formula  case  theory  remark  result
aqueous oxidation of the Si-H bond of Si(SiH3)(PH2)(OH)-H (a cluster model of silicon with phosphorus) by HO2⁻  3 additional explicit water molecules, 1 M etchant, stepwise oxidation  DLPNO-CCSD(T)/CBS//B3LYP-D4 plus ωB97M-V/SMD solvation  this method missed its lab check  G_rel of the reactant complex (RC) at 25 °C, with the infinitely separated reactants set to zero -10.7 kJ mol⁻¹; Gibbs free energy change at 25 °C from the separated reactants to transition state 1 (Si-O bond-forming step) 17.7 kJ mol⁻¹; G(adduct intermediate) − G(separated reactants) at 25 °C -4.9 kJ mol⁻¹; Gibbs free energy of TS2 (H–O formation, Si–H and O–O cleavage, H transfer) relative to the separated reactants at 25 °C 35.4 kJ mol⁻¹; Gibbs energy ΔG of the post-reactive complex relative to the reactants at infinite separation (25 °C) -467.9 kJ mol⁻¹
the aqueous cleavage of the Si-N bond of Si(NHSiH3)2(NH2)-NH2 (a cluster model of silicon nitride) by HF2⁻  3 further explicit waters, etchant at 1 mol/L, associative path  r2SCAN-D4/SMD//B3LYP-D4  this method missed its lab check  G_rel of the reactant complex (RC) at 25 °C, with the infinitely separated reactants set to zero 12.0 kJ mol⁻¹; Gibbs free energy change at 25 °C from the separated reactants to transition state 1 (Si-F bond-forming step) 26.8 kJ mol⁻¹; free energy of intermediate 1 (adduct) at 25 °C with respect to the separated reactants -30.6 kJ mol⁻¹; ΔG(IM2) relative to isolated reactants (adduct, T = 25 °C) -30.8 kJ mol⁻¹; Gibbs energy of the Si–N cleavage transition state (TS2) at 25 °C measured from the reactants at infinite separation -13.2 kJ mol⁻¹; Gibbs energy ΔG of the post-reactive complex relative to the reactants at infinite separation (25 °C) -59.9 kJ mol⁻¹
the aqueous cleavage of the Si-Cl bond of SiH3-Cl by water (helped by HF)  3 further explicit waters, etchant at 1 mol/L, associative path  LC-ωPBE-D3(BJ)/SMD//B3LYP-D4  this method missed its lab check  G_rel of the reactant complex (RC) at 25 °C, with the infinitely separated reactants set to zero 24.9 kJ mol⁻¹; G(adduct intermediate) − G(separated reactants) at 25 °C 25.5 kJ mol⁻¹; free energy of the second transition state (Si–Cl bond breaking and 4 hydrogen transfers) with respect to the isolated reactants at 25 °C 32.1 kJ mol⁻¹; Gibbs energy ΔG of the post-reactive complex relative to the reactants at infinite separation (25 °C) 9.0 kJ mol⁻¹
the aqueous cleavage of the B-O bond of B(OH)2-OSi(OH)3 (a cluster model of borosilicate glass) by HF  3 further explicit waters, etchant at 1 mol/L, associative path  DLPNO-CCSD(T)/CBS//B3LYP-D4 plus ωB97M-V/SMD solvation  this method missed its lab check  G_rel of the reactant complex (RC) at 25 °C, with the infinitely separated reactants set to zero 18.2 kJ mol⁻¹; G(TS1) − G(separated reactants) for B–F bond formation with H transfer at 25 °C 60.1 kJ mol⁻¹; free energy of intermediate 1 (adduct) at 25 °C with respect to the separated reactants 28.9 kJ mol⁻¹; ΔG(IM2) relative to isolated reactants (adduct, T = 25 °C) 38.2 kJ mol⁻¹; ΔG‡ for B-O bond cleavage via TS3 measured from the separated reactants at 25 °C 43.3 kJ mol⁻¹; Gibbs energy ΔG of the post-reactive complex relative to the reactants at infinite separation (25 °C) 11.4 kJ mol⁻¹
the aqueous cleavage of the Si-N bond of Si(NH2)3-N(SiH3)2 (a cluster model of silicon nitride) by HF  3 further explicit waters, etchant at 1 mol/L, associative path  LC-ωPBE-D3(BJ)/SMD//B3LYP-D4  this method missed its lab check  G_rel of the reactant complex (RC) at 25 °C, with the infinitely separated reactants set to zero 2.3 kJ mol⁻¹; Gibbs free energy change at 25 °C from the separated reactants to transition state 1 (Si-F bond-forming step) 12.2 kJ mol⁻¹; free energy of intermediate 1 (adduct) at 25 °C with respect to the separated reactants -36.9 kJ mol⁻¹; free energy of the second transition state (2 hydrogen transfers) with respect to the isolated reactants at 25 °C 0.6 kJ mol⁻¹; ΔG(IM2) relative to isolated reactants (adduct, T = 25 °C) -5.2 kJ mol⁻¹; ΔG(TS3, Si–O formation) vs. separated reactants at 25 °C 21.0 kJ mol⁻¹
the aqueous cleavage of the Si-Ge bond of SiH(GeH3)2-GeH3 (a cluster model of SiGe) by F⁻  3 further explicit waters, etchant at 1 mol/L, associative path  ωB97M-V/SMD//B3LYP-D4  this method missed its lab check  G_rel of the reactant complex (RC) at 25 °C, with the infinitely separated reactants set to zero 36.8 kJ mol⁻¹; Gibbs free energy change at 25 °C from the separated reactants to transition state 1 (Si-F bond-forming step) 69.3 kJ mol⁻¹; free energy of intermediate 1 (adduct) at 25 °C with respect to the separated reactants 53.2 kJ mol⁻¹; ΔG of the second intermediate vs. separated reactants (bond broken, new group bound to the center, 25 °C) 75.6 kJ mol⁻¹; Gibbs free energy of TS3 (Si–O bond formation with H transfer) relative to the separated reactants at 25 °C 93.3 kJ mol⁻¹; Gibbs energy ΔG of the post-reactive complex relative to the reactants at infinite separation (25 °C) -5.3 kJ mol⁻¹
HF2⁻ attack on a Hf(OH)3-OHf(OH)3 cluster representing HfO2 with Hf–O bond rupture in aqueous medium  1 further explicit water, etchant at 1 mol/L, a path on which the metal first binds the new group  r2SCAN-D4/SMD//B3LYP-D4  this method missed its lab check; includes the metal's uptake of water; the metal may hold too few waters; with so few waters the separated reactants lie too high, so the etchant seems too reactive; forms with a further bridge, which can be much lower, were left out  G_rel of the reactant complex (RC) at 25 °C, with the infinitely separated reactants set to zero -18.1 kJ mol⁻¹; relative free energy ΔG of IM1 at 25 °C (bond still intact, new ligand other than water at the metal centre, separated reactants taken as zero) -78.0 kJ mol⁻¹; ΔG of TS2 vs. separated reactants (Hf–F formation, 25 °C) -55.7 kJ mol⁻¹; Gibbs energy of the 2nd intermediate with respect to the infinitely separated reactants at 25 °C (bond retained, new group other than water coordinated to the metal) -132.8 kJ mol⁻¹; relative Gibbs energy of the third transition state (hydrogen transfer, 25 °C, separated reactants = 0) -85.9 kJ mol⁻¹; ΔG of INT3 vs. separated reactants (bond intact, new ligand other than H2O on the metal, 25 °C) -137.9 kJ mol⁻¹
aqueous cleavage of the Si-N bond of SiCl(OH)2-NHSiH3 (a cluster model of nitride with leftover Cl) by HF  microsolvated by 3 extra waters, 1 mol/L etchant, associative route  PBE0-D3(BJ)/SMD//B3LYP-D4  this method missed its lab check  G_rel of the reactant complex (RC) at 25 °C, with the infinitely separated reactants set to zero 14.4 kJ mol⁻¹; first transition-state Gibbs energy referenced to infinitely separated reactants (silicon–fluorine bond formation and 2 hydrogen transfers, 25 °C) 44.7 kJ mol⁻¹; free energy of intermediate 1 (adduct) at 25 °C with respect to the separated reactants 16.1 kJ mol⁻¹; ΔG(IM2) relative to isolated reactants (adduct, T = 25 °C) -11.1 kJ mol⁻¹; ΔG‡ for Si-N bond cleavage via TS3 measured from the separated reactants at 25 °C 6.4 kJ mol⁻¹; Gibbs energy ΔG of the post-reactive complex relative to the reactants at infinite separation (25 °C) -42.5 kJ mol⁻¹
aqueous-phase Zn–O bond scission by HF in the Zn(OH)(H2O)2–OGa(OH)2(H2O) cluster model of In-, Ga-, Zn- or Sn-based oxides (IGZO, ITO, etc.)  3 additional explicit waters, etchant concentration 1 mol/L, via initial coordination of the entering group to the metal  r2SCAN-D4/SMD//B3LYP-D4  this method missed its lab check; includes the metal's uptake of water; the metal may hold too few waters; forms with a further bridge, which can be much lower, were left out  G_rel of the reactant complex (RC) at 25 °C, with the infinitely separated reactants set to zero -31.7 kJ mol⁻¹; Gibbs free energy change at 25 °C from the separated reactants to transition state 1 (Zn-F bond-forming step) -19.1 kJ mol⁻¹; intermediate free energy referenced to the free reactants (bond not yet broken, entering group other than water bonded to the metal, 25 °C) -37.2 kJ mol⁻¹; Gibbs energy of the Zn–O cleavage transition state (TS2) at 25 °C measured from the reactants at infinite separation -13.4 kJ mol⁻¹; Gibbs energy ΔG of the post-reactive complex relative to the reactants at infinite separation (25 °C) -32.8 kJ mol⁻¹
aqueous cleavage of the Si-N bond of Si(NH2)2F-NHSiH3 (a cluster model of silicon nitride) by water (helped by acetic acid)  microsolvated by 3 extra waters, 1 mol/L etchant, associative route  PBE0-D3(BJ)/SMD//B3LYP-D4  this method missed its lab check  G_rel of the reactant complex (RC) at 25 °C, with the infinitely separated reactants set to zero 9.5 kJ mol⁻¹; Gibbs free energy change at 25 °C from the separated reactants to transition state 1 (Si-O bond-forming step) 29.0 kJ mol⁻¹; free energy of intermediate 1 (adduct) at 25 °C with respect to the separated reactants -3.9 kJ mol⁻¹; ΔG(IM2) relative to isolated reactants (adduct, T = 25 °C) -27.7 kJ mol⁻¹; relative Gibbs energy of the third transition state (hydrogen transfer, 25 °C, separated reactants = 0) -11.0 kJ mol⁻¹; Gibbs energy ΔG at 25 °C of the third intermediate (an adduct) referenced to infinitely separated reactants -25.9 kJ mol⁻¹
aqueous cleavage of the Si-H bond of Si(SiH3)(PH2)(OH)-H (a cluster model of silicon with phosphorus) by OH⁻  microsolvated by 3 extra waters, 1 mol/L etchant, associative route  DLPNO-CCSD(T)/CBS//B3LYP-D4 plus ωB97M-V/SMD solvation  this method missed its lab check  G_rel of the reactant complex (RC) at 25 °C, with the infinitely separated reactants set to zero -21.0 kJ mol⁻¹; G(TS1) − G(separated reactants) for Si–O bond formation with H transfer at 25 °C 40.3 kJ mol⁻¹; free energy of intermediate 1 (adduct) at 25 °C with respect to the separated reactants -0.6 kJ mol⁻¹; Gibbs energy of the Si–H cleavage transition state (TS2) at 25 °C measured from the reactants at infinite separation 44.2 kJ mol⁻¹; ΔG of the second intermediate vs. separated reactants (bond broken, new group bound to the center, 25 °C) 28.2 kJ mol⁻¹; relative Gibbs energy of the third transition state (hydrogen transfer, 25 °C, separated reactants = 0) 27.4 kJ mol⁻¹
splitting of the silicon–chlorine bond of Si(SiH3)3–Cl (a cluster mimicking silicon etched with a halogen) by solvent water with assistance from H3PO4  microsolvated by 3 extra waters, 1 mol/L etchant, associative route  PBE0-D3(BJ)/SMD//B3LYP-D4  this method missed its lab check  G_rel of the reactant complex (RC) at 25 °C, with the infinitely separated reactants set to zero 33.7 kJ mol⁻¹; Gibbs free energy change at 25 °C from the separated reactants to transition state 1 (Si-O bond-forming step) 44.5 kJ mol⁻¹; G(adduct intermediate) − G(separated reactants) at 25 °C 41.3 kJ mol⁻¹; Gibbs free energy ΔG at 25 °C of the second transition state, in which the Si–Cl bond breaks and H is transferred, referenced to infinitely separated reactants 36.6 kJ mol⁻¹; Gibbs energy ΔG of the post-reactive complex relative to the reactants at infinite separation (25 °C) 0.3 kJ mol⁻¹